Calculated properties

Fm-3m YP(100) on F-43m InAs(100)
functional: r2SCAN+rVV10 with HSE06 band edges
remark: this method failed a lab check: a barrier's change between two metals on one substrate
electron barrier: 0.0732 eV
hole barrier: 0.218 eV

F-43m TiPtSn(110) on Fd-3m Si(110)
functional: r2SCAN+rVV10 with HSE06 band edges
valence offset (film less substrate): -0.00247 eV
conduction offset (film less substrate): 0.0875 eV

Cd(0001)/Ti-terminated PbTiO₃(100)
functional: r2SCAN+rVV10 with HSE06 band edges
electron barrier: 0.549 eV

film of cubic KCl(110) on β-Ba₂TiO₄(101̄)
functional: r2SCAN+rVV10 with HSE06 band edges
valence offset (film less substrate): -0.838 eV
conduction offset (film less substrate): -0.00891 eV

Mn5Si3-type Y₅Si₃(0001)/hexagonal V₂AlC(0001)
functional: r2SCAN+rVV10
work of separation: 3.53 J/m²
shortest distance across: 2.46 Å
contact potential: -1.11 eV

cubic NbC(100)/rock-salt MgO(100)
functional: r2SCAN+rVV10
remark: this method failed a lab check: work of separation
work of separation: 0.577 J/m²

P4/mmm Sr2Nb5O9(001) on Fm-3m MgO(100)
functional: r2SCAN+rVV10
remark: this method failed a lab check: work of separation
work of separation: 1.98 J/m²

antiperovskite Sr₃BiN(100) with a tetragonal Nb₃Si(100) overlayer
functional: r2SCAN+rVV10 with HSE06 band edges
remark: this method failed a lab check: a barrier's change between two metals on one substrate
electron barrier: 0.363 eV

Fm-3m NaCl(100) on R-3m SrCN2(11-20), fit 3
functional: r2SCAN+rVV10 with HSE06 band edges
valence offset (film less substrate): -2.33 eV
conduction offset (film less substrate): -0.0536 eV

Pd(111)/LiTaO₃(101̄0)
functional: r2SCAN+rVV10
remark: this method failed a lab check: a work of adhesion's change between two substrates
work of separation: 1.06 J/m²
work of adhesion (at most twice the metal's surface energy): 1.06 J/m²
contact angle: 116 degrees

cubic AgBr(100)/tetragonal Ba₂CaWO₆(001)
functional: r2SCAN+rVV10
work of separation: 0.907 J/m²
shortest distance across: 2.20 Å
interface dipole: 2.38 eV

orthorhombic CaCl₂(010)/cubic PbSe(100)
functional: r2SCAN+rVV10
work of separation: 0.202 J/m²
shortest distance across: 3.22 Å
interface dipole: 0.459 eV

η-Ti3N2 (R-3m), partner: GaN(10-10)
functional: r2SCAN+rVV10
work of adhesion to GaN(10−10) by r2SCAN+rVV10: 2.16 J/m²
wetting ratio with GaN(10−10) by r2SCAN+rVV10: 0.53
energy of the interface with GaN(10−10) by r2SCAN+rVV10: 1.97 J/m²

hexagonal GaN(101̄0) with a monoclinic CuAl(101̄) overlayer
functional: r2SCAN+rVV10 with HSE06 band edges
remark: this method failed a lab check: a barrier's change between two metals on one substrate
electron barrier: 1.11 eV
hole barrier: 2.09 eV

Fm-3m Co2FeAl(100) on P4/nmm LaSF(001)
functional: r2SCAN+rVV10
remark: this method failed a lab check: work of separation
work of separation: 2.63 J/m²

In₀.₆₂₅Ga₀.₃₇₅As/AlSb heterojunction, strained to GaSb (110)
functional: HSE06 with spin–orbit coupling
electron barrier from the first layer into the second: 1.50 eV
hole barrier from the first layer into the second: -0.126 eV
calculated first layer's gap: 0.0594 eV
calculated second layer's gap: 1.43 eV

hexagonal Ti(0001)/orthorhombic PbO(100)
functional: r2SCAN+rVV10
shortest distance across: 1.80 Å
interface dipole: 1.51 eV

hexagonal AlN(0001)A with a hexagonal TiB₂(0001) overlayer
functional: r2SCAN+rVV10 with HSE06 band edges
remark: this method failed a lab check: a barrier's change between two metals on one substrate
electron barrier: 2.68 eV
hole barrier: 2.97 eV

β-Al₀.₂₅Ga₁.₇₅O₃/β-Al₁.₅Ga₀.₅O₃ heterojunction, strained to β-Al₁.₂₅Ga₀.₇₅O₃ (010)
functional: a dielectric-dependent hybrid with spin–orbit coupling
remark: this method failed a lab check: barrier for holes
hole barrier from the first layer into the second: 0.189 eV

orthorhombic CaCl₂(110)/cubic Si(100)
functional: r2SCAN+rVV10
shortest distance across: 2.30 Å
interface dipole: -0.233 eV

Fm-3m Co2FeSi(111) on Fm-3m CdF2(111)
functional: r2SCAN+rVV10
shortest distance across: 1.97 Å
interface dipole: -0.624 eV

YOs4Ge2 (P42/mnm)
functional: GGA-PBEsol
volume: 16.0 Å³ per atom

film of orthorhombic Sr₂Sn(001) on cubic GaP(100)
functional: r2SCAN+rVV10 with HSE06 band edges
valence offset (film less substrate): 1.02 eV
conduction offset (film less substrate): -0.666 eV

SiC(110) [F4̄3m] with a cubic FeRh(110) overlayer
functional: r2SCAN+rVV10 with HSE06 band edges
remark: this method failed a lab check: a barrier's change between two metals on one substrate
electron barrier: 0.865 eV
hole barrier: 1.36 eV